First-principles data

According to r²SCAN, an O atom (bonded to 1 In, 1 Ga and 1 Zn; 3.52 Å from the defect) at an O vacancy holding two H (charge 0; as two H on metals; the missing O was bonded to 2 In, 1 Ga and 1 Zn; nearest metals Zn at 2.0 Å, Ga at 2.4 Å, In at 2.5 Å, In at 2.5 Å and Ga at 3.3 Å) in reduced-density amorphous InGaZnO4 (ρ = 4.75 g cm⁻³) (remark: not checked against measurements; a learned potential made the glass; with the core hole its sign may differ) has an O 1s binding energy shift without final-state effects, relative to the O average in the defect-free film of -0.35 eV and an initial-state chemical shift of the O 1s XPS binding energy from the same atom's defect-free value of -0.08 eV.